First-principles data

MnAl2Si [P42/mnm] / r²SCAN / atomic volume 15.1 Å3/atom